First-principles data

[r2SCAN+SOC] Ba3P4O13 (space group P-1), electrons: Seebeck coefficient (1e+21 cm⁻³ doping, 900 K) = -28 uV/K
[HSE06+SOC] strontium lanthanum fluoride (SrLa2F8) (space group Cm), electrons: Seebeck coefficient (1e+18 cm⁻³ doping, 900 K) = -617 uV/K, Seebeck coefficient (1e+19 cm⁻³ doping, 900 K) = -419 uV/K, Seebeck coefficient (1e+20 cm⁻³ doping, 900 K) = -228 uV/K, Seebeck coefficient (1e+21 cm⁻³ doping, 900 K) = -75 uV/K
[r2SCAN+SOC] magnesium osmium boride (MgOs3B4) (space group Cmcm), electrons (remark: The undoped crystal's own electrons and holes change the coefficient by 10 μV/K or more up to 10²¹ per cm³ at 300 K, up to 10²¹ at 600 K and up to 10²¹ at 900 K, and the second set's often at heavier doping and lower temperature too. Those values, of which some even have their sign reversed, hang on the overlap, and on giving electrons and holes the same relaxation time. r2SCAN can close a real gap. HSE06 gives these bands no gap): Seebeck coefficient (1e+18 cm⁻³ doping, 900 K) = 1 uV/K, Seebeck coefficient (1e+19 cm⁻³ doping, 900 K) = 1 uV/K
[HSE06+SOC] lithium barium silicide (LiBa2Si3) (space group Fddd), electrons: Seebeck coefficient (1e+18 cm⁻³ doping, 900 K) = -58 uV/K
[r2SCAN+SOC] Fe(C4H4N8)(SCN)2·2H2O (space group P-1), holes (remark: The undoped crystal's own electrons and holes change the coefficient by 10 μV/K or more up to 10¹⁹ per cm³ at 600 K and up to 10²⁰ at 900 K, and the second set's often at heavier doping and lower temperature too. Those values hang on the gap, and on giving electrons and holes the same relaxation time. r2SCAN usually makes a gap too narrow; The holes are so heavy that they may hop rather than move in bands, which the calculation assumes): Seebeck coefficient (1e+18 cm⁻³ doping, 900 K) = 3 uV/K
[HSE06+SOC] cadmium palladium oxide (CdPd3O4) (space group Pm-3n), holes: Seebeck coefficient (1e+18 cm⁻³ doping, 900 K) = -47 uV/K, Seebeck coefficient (1e+19 cm⁻³ doping, 900 K) = 15 uV/K, Seebeck coefficient (1e+20 cm⁻³ doping, 900 K) = 316 uV/K, Seebeck coefficient (1e+21 cm⁻³ doping, 900 K) = 209 uV/K
[HSE06+SOC] Na2BeB2O5 (space group C2/c), holes (remark: The holes are so heavy that they may hop rather than move in bands, which the calculation assumes): Seebeck coefficient (1e+18 cm⁻³ doping, 900 K) = 878 uV/K, Seebeck coefficient (1e+19 cm⁻³ doping, 900 K) = 680 uV/K, Seebeck coefficient (1e+20 cm⁻³ doping, 900 K) = 481 uV/K, Seebeck coefficient (1e+21 cm⁻³ doping, 900 K) = 282 uV/K
[r2SCAN+SOC] tungsten germanide (WGe2) (space group Pnma), electrons (remark: The undoped crystal's own electrons and holes change the coefficient by 10 μV/K or more up to 10²⁰ per cm³ at 300 K, up to 10²¹ at 600 K and up to 10²¹ at 900 K, and the second set's often at heavier doping and lower temperature too. Those values, of which some even have their sign reversed, hang on the overlap, and on giving electrons and holes the same relaxation time. HSE06 gives these bands no gap): Seebeck coefficient (1e+18 cm⁻³ doping, 900 K) = 5 uV/K